Calculated properties

According to DFT-HSE06, a (100) film of MgRuGa (about 10 Å thick (on the ordered crystal's own axes), with Zn for the outermost Ga) has a calculated bandgap energy of 0.0 eV.

At the DFT-HSE06 level, the (010) surface plane of orthorhombic SrCa5Zn6 (Cmmm, No. 65) (7.8 Å thick layer) shows a calculated bandgap energy of 0.0 eV.